Calculated properties

When the gas-phase dissociative electron attachment e⁻ + SiF3(dmae) → SiF2(dmae)⁻ (rearranged) + F (dmae: 2-dimethylaminoethoxo) is calculated with ωB97M-V//ωB97X-D3(BJ) (remark: not checked against measurements), the E_th (thermochemical, 0 K) is 5.08 eV. When the gas-phase dissociative ionization e⁻ + ReO(OMe) → ReO + OCH3⁺ (rearranged) + 2 e⁻ is calculated with CCSD(T)//ωB97X-D3(BJ) (remark: not checked against measurements; some of this molecule's thresholds have a large triples correction; a ground state's spin is unsure; lacks the spin-orbit correction), the E_th (thermochemical, 0 K) is 11.77 eV.